Within r²SCAN, monoclinic CaBeB$_2$O$_5$ (P2$_1$/c, no. 14) is found to have an absolute value of the nuclear quadrupole coupling constant of beryllium of 0.235 MHz and a max. NQR freq. (Be) of 0.129 MHz.
CaAuF5 (P-1) was studied in r²SCAN, where its electron DOS mass m$_{de}$ equals 11 mₑ, its conduction-band effective DOS at 300 K equals 9.2e+20 cm⁻³, its E$_{CB2}$ − E$_{CB1}$ equals 2.96 eV, its effective hole mass equals 6.8 mₑ, its density of states effective mass of holes equals 11 mₑ and its valence band effective density of states N$_v$ at 300 K equals 9.1e+20 cm⁻³.
CaMg2TeO6 (R3) was studied in r²SCAN, where its m$_e$* (∥ ab) equals 0.51 mₑ and its electron effective mass along the c axis equals 0.58 mₑ.
Cd2(PO4)F (C2/c) was studied in r²SCAN shifted to the HSE06 gap, where its direct absorption onset at α = 1 μm⁻¹ equals 5.72 eV, its calculated optical absorption onset relative to E$_g$ equals 1.40 eV, its direct absorption onset at α = 10 μm⁻¹ equals 6.44 eV, its 589 nm absorption coefficient due to k-conserving transitions equals 0.00 per μm and its ideal solar cell efficiency η (thickness L = 0.5 μm, direct absorption) equals 0.0 %.
Within r²SCAN, orthorhombic Ni$_2$ZrGe (Cmcm, no. 63) is found to have an average Bader volume of Ni of 14.0 Å3, an average Bader volume of Zr of 13.5 Å3 and an average Bader volume of Ge of 15.6 Å3.
monoclinic Cs$_4$AgI$_2$Cl (P2/m, no. 10) was studied in r²SCAN+rVV10, where its electron effective mass at 3° from [101] equals 0.50 mₑ, its electron effective mass along the b axis equals 0.55 mₑ and its electron effective mass at 3° from [10$\bar{1}$] equals 3.5 mₑ.
tetragonal CrFeCo$_2$ (P4/mmm, no. 123) was studied in r²SCAN, where its atomic volume equals 11.4 A^3/atom.
The 99Ru Mössbauer spectrum of tetragonal Ti$_3$Ru$_4$Zn (P4/mmm, no. 123) was studied in r²SCAN, where its site-averaged isomer shift δ$_{IS}$ (rel. to Ru metal) equals -0.11 mm/s.
orthorhombic Ti$_3$Co (Pnma, no. 62) was studied in r²SCAN, where its ρλ along the worst axis equals 25.6 ×10⁻¹⁶ Ω m² and its transport spin polarisation equals -3 %.
monoclinic FrAgCu$_2$Se$_2$ (C2/m, no. 12) was studied in r²SCAN+rVV10, where its formation energy per atom equals -0.46 eV/atom.
monoclinic Rb$_2$(AsF$_6$)Br (C2/m, no. 12) was studied in r²SCAN, where its average Bader volume of Rb equals 28.7 Å3, its average Bader volume of As equals 5.0 Å3, its average Bader volume of Br equals 50.4 Å3 and its average Bader volume of F equals 15.5 Å3.
Within r²SCAN, tetragonal Sc$_3$MgAl$_2$ (P4/mmm, no. 123) is found to have a B$_0$ of 69 GPa.
orthorhombic MnCoAs$_2$ (Pnnm, no. 58) was studied in r²SCAN, where its ρλ along the worst axis equals 14.2 ×10⁻¹⁶ Ω m² and its transport spin polarisation equals 71 %.
La2Pt3AuSn4 (P-4m2) was studied in r²SCAN, where its CIELAB lightness L* equals 76, its CIELAB a* (+ red, − green) equals -3, its CIELAB b* equals 11 and its CIELAB chroma C* equals 11.
Within r²SCAN, orthorhombic SrMg$_5$Zn$_2$ (Immm, no. 71) is found to have a B$_0$ of 38 GPa.
monoclinic Sr$_2$Ag(AsO$_4$)$_2$ (C2/m, no. 12) was studied in r²SCAN, where its elastic stiffness constant C$_{44}$ equals -1.4 GPa, its elastic stiffness constant C$_{55}$ equals 24.6 GPa, its elastic stiffness constant C$_{66}$ equals 21.6 GPa, its elastic stiffness constant C$_{15}$ equals -0.8 GPa, its elastic stiffness constant C$_{25}$ equals 5.3 GPa and its elastic stiffness constant C$_{35}$ equals -10.4 GPa.